Computed values

TiP-type ZrAs in No. 194, (10-12) surface / r2SCAN+rVV10 / surface energy per unit area: 1.65 J/m2
HfZr3O8 in P1, (-111) surface / r2SCAN / surface energy per unit area: 1.37 J/m2
Pd5GaAs in No. 123, (100) surface / r2SCAN / surface energy per unit area: 1.33 J/m2
Cu2SeBr in No. 122, (100) surface / r2SCAN+rVV10 / surface energy per unit area: 0.39 J/m2